Within HSE06+D3, HfMoWO8 (P3m1) (remark: doubtful: the cell and its end members may not have kept one structure) is found to have an alloy formation enthalpy from the P-3m1 parent compounds HfW2O8 and HfMo2O8 of -1.463 meV atom⁻¹.